We ran DFT (PBEsol) on Ba2AlSbO6 (space group P4/mmm, no. 123) and found that its crystal density is 6.772 g/cc, its mean distance to the closest neighbouring atom is 2.126 Å, its unit-cell edge length a is 3.985 Å, its c-axis length is 8.019 Å and its average distance from the Al site to its 6 nearest neighbors is 2.009 Å.
We ran DFT (PBEsol) on AuAg2Sb3 (space group Fmm2, no. 42) and found that its E_f is 0.13 eV per atom.
We ran DFT (PBE) on HfGeO4 (space group Cmmm, no. 65) (same cell size and shape as HfSiO4) and found that its ε(0) is 18.5.
When CrSi4NbN6 (space group P-3m1, no. 164) is calculated with LAK, the calculated band gap is 0.00 eV.
When InGaAl2As3Sb (space group P21) (at 6 GPa) is calculated with hybrid DFT (HSE06), the calculated minimum direct energy gap is 1.605 eV.
When ordered Hf0.25Zr0.75Si (space group Pm, no. 6) is calculated with DFT (PBE), the average distance from the Zr site to its 7 nearest neighbors is 2.785 Å.
We ran DFT (PBE) on TaVO5 (space group I4mm, no. 107) and found that its calculated minimum direct energy gap is 0.154 eV.
We ran Stillinger-Weber (force field) on ordered Cd0.5Hg0.5Se (space group P3m1, no. 156) (uniaxially strained by -2.4% along [1-100]) and found that its softest optical mode frequency at q = 0 (negative if unstable) is 58.28 cm^-1.
We ran MACE-MPA-0+D3(BJ) (machine-learned potential) on Li9P2N (space group R-3m, no. 166) ((10-10) plane strained biaxially by +3%) and found that its volume per atom is 16.4 A^3/atom.
We ran DFT (PBE) on Mn2AlB2 MAB phase (uniaxially strained by -2.4% along [100]) and found that its total magnetic moment per atom is 0.17 Bohr magnetons per atom.
We ran DFT (PBE) on ordered Sc0.5Al0.5N (space group C2/m, no. 12) and found that its electron band mass is 0.37 m0.
When MgSn5O6 (space group P4mm) is calculated with r2SCAN+rVV10, the mh* (harmonic average over directions) is 1.235 m0.
When BaSc2SnO6 (space group R32, no. 155) is calculated with MACE-MPA-0+D3(BJ) (machine-learned potential), the volume per atom is 13.7 A^3/atom.
Experiment gives unstrained MgTe (β, wurtzite, P63mc) a band gap of 3.49 eV (direct). We ran GW (G0W0@PBE) on wurtzite MgTe ((11-20) plane strained biaxially by +2.4%, remaining dimensions unchanged) and found that its calculated band gap is 3.25 eV.
We ran hybrid DFT (HSE06) on ordered ZnS0.5Se0.5 (space group P3m1, no. 156) (at p = 3 GPa) and found that its calculated band gap is 2.64 eV.
We ran MACE-MPA-0+D3(BJ) (machine-learned potential) on ordered SnS0.5Se1.5 (space group P-3m1, no. 164) (uniaxially strained by +2% along [1-100]) and found that its strain-induced change in total energy is 2.543 meV per atom and its uniaxial normal stress (compression negative) is 1.629 GPa.